formula	space group	method	E_f [eV/atom]
BiScO4	#13	HSE	-1.97